DFT results

We ran DFT-PBE on Ti2Pd (I4/mmm) (on the lattice of Hf2Pd) and found that its average nearest-neighbor distance is 2.921 Å and its average of the 14 shortest interatomic distances from the Ti site is 3.141 Å.

We ran PET-OMat-S (machine-learned potential) on PdPtW6 (P4/mmm) and found that its bulk modulus is 256 GPa.

When Bi2LiNaO6 (R3) is calculated with DFT-PBE, the formation energy is -1.2 eV atom⁻¹.

When SnGeSSe (Pm) (-1.5% biaxial strain parallel to (001)) is calculated with HSE06@PBE, the calculated Eg is 0.8 eV.